Relaxed structures from a DFT study of Be on Si's site at the C core of the Lomer edge dislocation in SiC (F-43m)

They can include metastable forms and reference structures, such as a clean host or a free molecule. Learned potentials proposed many of the starting structures, and made any amorphous part.

The defect in the dipole's cell (BeC280Si279, charge -2), relaxed in r2SCAN:
560
Lattice="15.3561 -15.482 -1.5404 15.3562 15.482 1.5401 0 0 12.3218" pbc="T T T"
Si 15.294 -13.818 0
C 13.91 -12.654 0
C 16.969 -12.725 0
Si 15.743 -9.399 0
Si 18.826 -9.442 0
Si 12.732 -9.33 0
Si 9.728 -9.222 0
C 20.433 -8.353 0
C 14.275 -8.264 0
C 17.314 -8.304 0
C 8.188 -8.194 0
C 11.27 -8.207 0
Si 6.649 -5.165 0
Si 9.725 -5.166 0
Si 12.734 -5.075 0
Si 15.732 -4.99 0
Si 18.824 -4.946 0
Si 21.971 -4.874 0
Si 25.12 -4.874 0
C 8.187 -4.176 0
C 5.178 -4.059 0
C 11.196 -4.058 0
C 14.163 -3.907 0
C 17.215 -3.861 0
C 20.34 -3.791 0
C 26.746 -3.792 0.001
C 23.544 -3.694 0
Si 7.036 -1.04 0
Si 9.336 -1.04 0
Si 4.173 -0.678 0
Si 12.198 -0.678 0
Si 1.116 -0.582 0.001
Si 15.252 -0.583 0
Si 18.359 -0.514 0.001
Si 28.712 -0.507 0.002
Si 21.558 -0.351 0
Si 25.493 -0.319 0.016
C 15.063 -14.907 1.54
Si 14.058 -11.567 1.533
Si 17.117 -11.632 1.539
C 18.76 -10.56 1.54
C 15.663 -10.489 1.54
C 12.673 -10.371 1.545
Si 8.188 -7.19 1.54
Si 11.271 -7.193 1.54
Si 14.285 -7.2 1.54
Si 17.325 -7.193 1.54
Si 20.437 -7.201 1.54
Si 23.544 -7.205 1.54
C 6.641 -6.176 1.541
C 9.734 -6.175 1.541
C 12.777 -6.118 1.541
C 15.787 -6.082 1.54
C 18.868 -6.075 1.54
C 21.989 -6.036 1.54
Si 8.187 -3.176 1.54
Si 5.249 -3.018 1.54
Si 11.124 -3.018 1.54
Si 14.041 -2.823 1.54
Si 17.099 -2.758 1.54
Si 20.265 -2.66 1.54
Si 26.814 -2.653 1.54
Si 23.553 -2.524 1.54
C 6.77 -2.049 1.54
C 9.603 -2.048 1.54
C 3.928 -1.76 1.54
C 12.444 -1.759 1.54
C 15.463 -1.671 1.54
C 18.558 -1.613 1.54
C 28.521 -1.612 1.54
C 21.77 -1.48 1.54
C 25.303 -1.483 1.54
Si 6.231 1.435 1.54
Si 10.141 1.436 1.54
Si 3.041 1.598 1.54
Si 13.33 1.598 1.54
Si 16.427 1.662 1.54
Si 19.466 1.759 1.541
Si 27.567 1.777 1.54
Si 22.345 2.088 1.54
Be 24.84 2.108 1.54
C 8.189 2.41 1.54
C 4.78 2.656 1.54
C 11.595 2.655 1.54
C 14.764 2.757 1.54
C 17.822 2.828 1.54
C 20.728 3.034 1.54
C 26.363 3.067 1.54
C 23.588 3.317 1.54
Si 6.622 5.947 1.54
Si 9.754 5.947 1.54
Si 12.905 6.04 1.541
Si 15.988 6.083 1.54
Si 19.002 6.156 1.54
Si 22.011 6.259 1.54
C 8.188 7.11 1.54
C 11.3 7.128 1.541
C 14.419 7.176 1.54
C 17.458 7.215 1.54
C 20.466 7.272 1.54
Si 18.997 10.408 1.54
Si 12.906 10.538 1.541
Si 15.997 10.493 1.541
C 14.515 11.621 1.541
C 17.567 11.574 1.54
Si 26.463 4.075 3.045
Si 23.561 4.256 3.049
Si 15.302 -13.82 3.078
C 13.911 -12.652 3.079
C 16.967 -12.725 3.08
Si 15.743 -9.399 3.079
Si 18.826 -9.442 3.08
Si 12.733 -9.326 3.076
Si 9.728 -9.216 3.076
C 20.432 -8.353 3.08
C 14.276 -8.263 3.082
C 17.313 -8.304 3.081
C 8.188 -8.192 3.083
C 11.27 -8.204 3.083
Si 6.649 -5.164 3.08
Si 9.725 -5.165 3.08
Si 12.734 -5.075 3.08
Si 15.732 -4.99 3.08
Si 18.824 -4.946 3.08
Si 21.971 -4.874 3.08
Si 25.12 -4.874 3.08
C 8.187 -4.176 3.081
C 5.178 -4.059 3.081
C 11.196 -4.058 3.081
C 14.163 -3.906 3.081
C 17.215 -3.861 3.081
C 20.34 -3.791 3.08
C 26.746 -3.792 3.079
C 23.544 -3.694 3.08
Si 7.036 -1.04 3.08
Si 9.336 -1.04 3.08
Si 4.173 -0.678 3.08
Si 12.198 -0.678 3.08
Si 1.116 -0.582 3.08
Si 15.252 -0.583 3.08
Si 18.359 -0.514 3.079
Si 28.712 -0.507 3.078
Si 21.559 -0.351 3.081
Si 25.494 -0.319 3.064
C 5.896 0.377 3.08
C 10.477 0.377 3.081
C 2.797 0.514 3.081
C 13.575 0.515 3.08
C 16.662 0.575 3.081
C 19.757 0.67 3.081
C 27.313 0.671 3.082
C 22.729 1.059 3.089
C 24.339 1.064 3.093
Si 8.188 3.578 3.08
Si 4.905 3.762 3.08
Si 11.469 3.762 3.08
Si 14.612 3.85 3.08
Si 17.668 3.915 3.079
Si 20.629 4.089 3.071
C 6.597 4.783 3.081
C 9.779 4.783 3.081
C 12.972 4.921 3.081
C 16.069 4.991 3.081
C 19.061 5.104 3.08
C 22.023 5.267 3.084
C 25.076 5.277 3.086
Si 11.296 8.281 3.081
Si 14.406 8.29 3.08
Si 17.446 8.283 3.08
Si 20.462 8.289 3.08
C 9.743 9.445 3.081
C 12.864 9.406 3.081
C 15.944 9.398 3.08
C 18.955 9.362 3.08
Si 14.625 12.728 3.08
Si 17.686 12.66 3.08
C 16.264 13.81 3.08
C 15.065 -14.907 4.62
Si 14.064 -11.567 4.617
Si 17.117 -11.632 4.62
C 18.759 -10.56 4.621
C 15.662 -10.489 4.62
C 12.674 -10.374 4.62
Si 8.188 -7.187 4.62
Si 11.271 -7.19 4.62
Si 14.285 -7.198 4.621
Si 17.324 -7.193 4.62
Si 20.436 -7.202 4.621
Si 23.544 -7.205 4.621
C 6.641 -6.175 4.622
C 9.734 -6.174 4.622
C 12.777 -6.117 4.622
C 15.787 -6.082 4.621
C 18.867 -6.075 4.621
C 21.989 -6.036 4.621
Si 8.187 -3.175 4.621
Si 5.249 -3.018 4.621
Si 11.124 -3.018 4.62
Si 14.041 -2.823 4.621
Si 17.1 -2.758 4.621
Si 20.265 -2.663 4.62
Si 26.819 -2.66 4.619
Si 23.556 -2.529 4.62
C 6.77 -2.048 4.621
C 9.603 -2.048 4.621
C 3.929 -1.759 4.621
C 12.444 -1.758 4.621
C 15.464 -1.671 4.621
C 18.56 -1.613 4.621
C 28.524 -1.613 4.62
C 21.774 -1.484 4.621
C 25.313 -1.488 4.618
Si 6.231 1.435 4.621
Si 10.141 1.436 4.621
Si 3.041 1.598 4.62
Si 13.329 1.598 4.621
Si 16.422 1.661 4.62
Si 19.448 1.757 4.617
Si 27.63 1.758 4.611
Si 22.265 2.08 4.609
Si 24.825 2.069 4.577
C 8.188 2.41 4.621
C 4.779 2.656 4.621
C 11.595 2.655 4.621
C 14.762 2.757 4.621
C 17.816 2.829 4.621
C 20.703 3.046 4.621
C 26.379 3.05 4.617
C 23.544 3.324 4.619
Si 6.622 5.947 4.621
Si 9.753 5.947 4.621
Si 12.905 6.04 4.621
Si 15.987 6.084 4.62
Si 19.001 6.157 4.618
Si 22.009 6.265 4.616
C 8.188 7.11 4.621
C 11.3 7.128 4.621
C 14.418 7.176 4.621
C 17.457 7.215 4.621
C 20.464 7.274 4.622
Si 18.996 10.408 4.62
Si 12.906 10.538 4.62
Si 15.997 10.493 4.62
C 14.514 11.621 4.62
C 17.566 11.574 4.621
Si 15.305 -13.821 6.161
C 13.913 -12.652 6.161
C 16.967 -12.725 6.161
Si 15.743 -9.399 6.161
Si 18.826 -9.442 6.161
Si 12.732 -9.326 6.161
Si 9.728 -9.214 6.161
C 20.432 -8.353 6.161
C 14.274 -8.265 6.161
C 17.313 -8.305 6.161
C 8.188 -8.193 6.161
C 11.269 -8.206 6.161
Si 6.649 -5.163 6.161
Si 9.725 -5.163 6.161
Si 12.734 -5.073 6.161
Si 15.732 -4.989 6.161
Si 18.824 -4.947 6.161
Si 21.97 -4.877 6.161
Si 25.122 -4.877 6.161
C 8.187 -4.175 6.161
C 5.178 -4.058 6.161
C 11.196 -4.057 6.161
C 14.164 -3.906 6.161
C 17.215 -3.861 6.161
C 20.34 -3.792 6.161
C 26.749 -3.795 6.161
C 23.545 -3.696 6.161
Si 7.036 -1.04 6.161
Si 9.336 -1.04 6.161
Si 4.173 -0.678 6.161
Si 12.199 -0.678 6.161
Si 1.118 -0.583 6.16
Si 15.253 -0.583 6.161
Si 18.361 -0.515 6.16
Si 28.722 -0.514 6.159
Si 21.563 -0.362 6.158
Si 25.525 -0.36 6.153
C 5.896 0.377 6.161
C 10.477 0.377 6.161
C 2.797 0.515 6.161
C 13.576 0.515 6.161
C 16.664 0.576 6.161
C 19.762 0.672 6.161
C 27.323 0.672 6.16
C 22.73 1.069 6.162
C 24.367 1.077 6.166
Si 8.187 3.578 6.161
Si 4.905 3.762 6.161
Si 11.468 3.762 6.161
Si 14.611 3.85 6.161
Si 17.663 3.916 6.16
Si 20.617 4.095 6.158
Si 26.471 4.091 6.151
Si 23.547 4.278 6.153
C 6.596 4.783 6.161
C 9.779 4.783 6.161
C 12.971 4.921 6.161
C 16.068 4.992 6.161
C 19.056 5.106 6.161
C 22.015 5.269 6.162
C 25.073 5.271 6.161
Si 11.296 8.28 6.161
Si 14.406 8.29 6.161
Si 17.446 8.284 6.16
Si 20.461 8.291 6.16
C 9.743 9.445 6.161
C 12.864 9.406 6.161
C 15.944 9.398 6.161
C 18.954 9.363 6.161
Si 14.627 12.726 6.16
Si 17.687 12.66 6.161
C 16.265 13.81 6.161
C 15.065 -14.907 7.701
Si 14.064 -11.567 7.704
Si 17.117 -11.632 7.702
C 18.759 -10.56 7.701
C 15.662 -10.489 7.701
C 12.674 -10.374 7.701
Si 8.188 -7.187 7.702
Si 11.271 -7.19 7.702
Si 14.285 -7.199 7.701
Si 17.324 -7.193 7.701
Si 20.436 -7.203 7.701
Si 23.545 -7.206 7.701
C 6.641 -6.175 7.701
C 9.734 -6.174 7.7
C 12.777 -6.117 7.7
C 15.787 -6.082 7.701
C 18.867 -6.076 7.701
C 21.989 -6.037 7.701
Si 8.187 -3.175 7.701
Si 5.249 -3.018 7.702
Si 11.124 -3.018 7.701
Si 14.042 -2.823 7.701
Si 17.1 -2.759 7.701
Si 20.263 -2.664 7.701
Si 26.824 -2.664 7.701
Si 23.551 -2.535 7.701
C 6.771 -2.048 7.701
C 9.603 -2.048 7.701
C 3.929 -1.759 7.701
C 12.445 -1.758 7.701
C 15.464 -1.671 7.701
C 18.56 -1.613 7.701
C 28.525 -1.614 7.701
C 21.774 -1.483 7.701
C 25.313 -1.483 7.701
Si 6.231 1.435 7.701
Si 10.141 1.435 7.701
Si 3.042 1.597 7.701
Si 13.33 1.597 7.701
Si 16.422 1.661 7.701
Si 19.447 1.756 7.701
Si 27.638 1.756 7.701
Si 22.263 2.083 7.701
Si 24.832 2.083 7.701
C 8.188 2.41 7.701
C 4.779 2.656 7.701
C 11.595 2.655 7.701
C 14.763 2.757 7.701
C 17.817 2.829 7.701
C 20.704 3.047 7.701
C 26.386 3.052 7.701
C 23.545 3.326 7.701
Si 6.622 5.947 7.701
Si 9.753 5.947 7.701
Si 12.904 6.04 7.701
Si 15.987 6.084 7.701
Si 18.998 6.159 7.701
Si 22.006 6.268 7.701
C 8.188 7.11 7.701
C 11.3 7.128 7.701
C 14.418 7.176 7.701
C 17.456 7.216 7.701
C 20.462 7.274 7.701
Si 18.996 10.408 7.701
Si 12.908 10.535 7.701
Si 15.998 10.493 7.701
C 14.516 11.62 7.701
C 17.567 11.575 7.701
Si 15.302 -13.82 9.244
C 13.911 -12.652 9.242
C 16.967 -12.724 9.242
Si 15.743 -9.399 9.243
Si 18.826 -9.442 9.242
Si 12.733 -9.326 9.246
Si 9.728 -9.216 9.246
C 20.432 -8.353 9.241
C 14.276 -8.263 9.24
C 17.313 -8.304 9.241
C 8.188 -8.192 9.239
C 11.27 -8.204 9.239
Si 6.649 -5.165 9.242
Si 9.725 -5.165 9.242
Si 12.734 -5.075 9.242
Si 15.732 -4.99 9.241
Si 18.824 -4.947 9.241
Si 21.97 -4.877 9.241
Si 25.122 -4.877 9.241
C 8.187 -4.176 9.241
C 5.178 -4.059 9.242
C 11.196 -4.058 9.241
C 14.163 -3.906 9.241
C 17.215 -3.861 9.241
C 20.34 -3.792 9.241
C 26.749 -3.795 9.241
C 23.545 -3.696 9.241
Si 7.036 -1.04 9.242
Si 9.336 -1.04 9.242
Si 4.173 -0.678 9.242
Si 12.199 -0.678 9.242
Si 1.118 -0.583 9.242
Si 15.253 -0.583 9.242
Si 18.361 -0.516 9.242
Si 28.722 -0.514 9.243
Si 21.563 -0.362 9.244
Si 25.525 -0.36 9.249
C 5.896 0.377 9.242
C 10.477 0.377 9.242
C 2.797 0.515 9.242
C 13.576 0.515 9.242
C 16.664 0.575 9.242
C 19.762 0.672 9.242
C 27.323 0.672 9.242
C 22.731 1.069 9.241
C 24.368 1.077 9.236
Si 8.187 3.578 9.242
Si 4.905 3.762 9.242
Si 11.469 3.762 9.242
Si 14.611 3.85 9.242
Si 17.663 3.916 9.242
Si 20.617 4.095 9.245
Si 23.547 4.278 9.249
C 6.596 4.783 9.242
C 9.779 4.783 9.242
C 12.971 4.921 9.241
C 16.068 4.992 9.242
C 19.056 5.107 9.241
C 22.015 5.27 9.241
C 25.073 5.271 9.241
Si 11.297 8.279 9.242
Si 14.407 8.289 9.242
Si 17.446 8.284 9.242
Si 20.461 8.291 9.242
C 9.744 9.443 9.241
C 12.866 9.404 9.241
C 15.945 9.398 9.242
C 18.955 9.363 9.241
Si 14.629 12.724 9.241
Si 17.687 12.659 9.242
C 16.265 13.81 9.241
Si 26.471 4.091 9.251
C 15.063 -14.907 10.781
Si 14.058 -11.567 10.789
Si 17.117 -11.632 10.783
C 18.76 -10.56 10.782
C 15.663 -10.489 10.781
C 12.673 -10.371 10.777
Si 8.188 -7.19 10.783
Si 11.271 -7.193 10.782
Si 14.285 -7.2 10.782
Si 17.325 -7.193 10.782
Si 20.436 -7.202 10.782
Si 23.545 -7.205 10.782
C 6.641 -6.176 10.782
C 9.734 -6.175 10.781
C 12.777 -6.118 10.781
C 15.787 -6.082 10.781
C 18.868 -6.075 10.782
C 21.989 -6.036 10.782
Si 8.187 -3.176 10.782
Si 5.249 -3.018 10.782
Si 11.124 -3.018 10.782
Si 14.041 -2.823 10.782
Si 17.1 -2.759 10.782
Si 20.265 -2.663 10.782
Si 26.819 -2.66 10.783
Si 23.556 -2.529 10.782
C 6.771 -2.049 10.782
C 9.603 -2.048 10.782
C 3.929 -1.76 10.782
C 12.444 -1.759 10.782
C 15.464 -1.671 10.782
C 18.559 -1.613 10.782
C 28.524 -1.613 10.782
C 21.774 -1.484 10.781
C 25.313 -1.488 10.784
Si 6.231 1.435 10.782
Si 10.141 1.436 10.782
Si 3.041 1.598 10.782
Si 13.329 1.598 10.782
Si 16.422 1.662 10.782
Si 19.448 1.757 10.785
Si 27.63 1.758 10.791
Si 22.264 2.08 10.793
Si 24.825 2.069 10.826
C 8.188 2.41 10.782
C 4.779 2.656 10.782
C 11.595 2.655 10.782
C 14.762 2.757 10.782
C 17.816 2.829 10.782
C 20.703 3.046 10.781
C 26.379 3.05 10.786
C 23.544 3.324 10.783
Si 6.622 5.947 10.782
Si 9.754 5.947 10.782
Si 12.905 6.04 10.782
Si 15.988 6.083 10.783
Si 19.001 6.157 10.784
Si 22.009 6.265 10.787
C 8.188 7.11 10.782
C 11.3 7.128 10.782
C 14.419 7.176 10.782
C 17.458 7.215 10.782
C 20.464 7.274 10.781
Si 18.997 10.408 10.782
Si 12.908 10.535 10.781
Si 15.998 10.493 10.782
C 14.516 11.62 10.782
C 17.567 11.574 10.782
C 5.896 0.377 12.322
C 10.477 0.377 12.322
C 2.797 0.514 12.322
C 13.575 0.515 12.322
C 16.662 0.575 12.322
C 19.757 0.67 12.322
C 27.313 0.671 12.32
C 22.728 1.06 12.313
C 24.338 1.064 12.31
Si 8.188 3.578 12.322
Si 4.905 3.762 12.322
Si 11.469 3.762 12.322
Si 14.612 3.85 12.322
Si 17.668 3.915 12.324
Si 20.629 4.089 12.332
C 6.597 4.783 12.322
C 9.779 4.783 12.322
C 12.972 4.921 12.322
C 16.07 4.991 12.322
C 19.061 5.104 12.323
C 22.023 5.267 12.318
C 25.076 5.276 12.316
Si 11.296 8.28 12.322
Si 14.406 8.289 12.322
Si 17.447 8.283 12.323
Si 20.463 8.289 12.323
C 9.743 9.445 12.322
C 12.864 9.406 12.322
C 15.944 9.398 12.322
C 18.955 9.362 12.322
Si 14.627 12.726 12.323
Si 17.687 12.66 12.322
C 16.265 13.81 12.322
Si 26.463 4.075 12.357
Si 23.561 4.255 12.354
